| Formula | System | Theory | Remark | Zn 2p3/2 BE (vs. E_vac of the adsorbate-free surface, one-point calibration to experiment) [eV] |
|---|---|---|---|---|
| bare amorphous InGaZnO4 | surface Zn atom (bonded to 3 O, and to O of the adsorbate; 1.6 Å below the adsorbate-free surface's top heavy atom) beside intact adsorbed acetic acid, coverage 0.86 per nm² | r2SCAN ΔSCF on r2SCAN+rVV10 geometries | its lab check passed, but had no case like this; one small patch, and a learned potential made the glass; its calibration, in a metal, may not carry over; at best metastable, as a reacted form is lower | 1027.41 |
| bare wurtzite ZnO(10-10) | surface Zn atom (bonded to 2 O, and to 2 Cl of the adsorbate; 1.4 Å above the adsorbate-free surface's top heavy atom) beside the adsorbed product of the step HfCl3* → HfCl2* + Cl* (earlier: HfCl4 dissociates at its bond to Cl), coverage 0.75 per nm² | HSE06 ΔSCF on r2SCAN+rVV10 geometries | its lab check passed, but had no case like this; its calibration, in a metal, may not carry over; the product may have lower forms | 1027.60 |